DFT results

At the LDA level, a neutral vacancy on the Zn sublattice in ZnCaF4 [I41/a, no. 88] (supercell of 24 atoms) shows a net spin magnetization integrated over the cell of 2 Bohr magnetons and a largest on-site spin moment of 0.144 Bohr magnetons.